Calculated properties

r²SCAN on PBEsol geometries run on Mo (Im-3m, cubic), Bi substituting for Mo at a ⟨100⟩ edge dislocation, Burgers vector ⟨100⟩, line along ⟨011⟩, glide plane (011), one defect per 8.9 Å of line (remark: this method missed its lab check in other metals) finished: binding energy to the dislocation (positive if they attract) = 2.39 eV